Formula  Symmetry  Functional  Result  lab value
Ba3IrLiO9Ru  P63mc, no. 186  r2SCAN  electron band mass 2.40 m₀  -
C3H4KN3OS3  P-1, no. 2  r2SCAN+rVV10  n(N 2p) per atom summed over filled states 3.6; occupied N 2p band center relative to the valence band maximum -5.92 eV; n(H 1s) per atom summed over filled states 0.4; occupied H 1s band center relative to the valence band maximum -8.01 eV; n(S 3p) per atom summed over filled states 4.4; occupied S 3p band center relative to the valence band maximum -1.56 eV  -
ordered MnSe1.5S0.5  Pm, no. 6  r2SCAN + SOC  magnetic anisotropy constant K 0.67 MJ/m³; magnetic anisotropy energy (MAE) 0.25 meV per magnetic atom; anisotropy field 2.9 T; magnetic hardness parameter κ 1.59; upper limit of the energy product 67 kJ/m³; total spin magnetisation (μ₀M_spin) 0.58 T  -
InPS4  P-1  r2SCAN+rVV10  convex hull distance ΔE_hull 32 meV per atom; cohesive energy per atom 3.54 eV per atom; ρ 3.27 g/cm³  InPS4 (tetragonal, I-4): density = 3.16 g/cm³